First-principles data

InGaS2, two-dimensional crystal; DFT-PBEsol (remark: doubtful: it includes the strain energy of another functional's geometry); energy of mixing from InS and GaS as such sheets: 6.725 meV/atom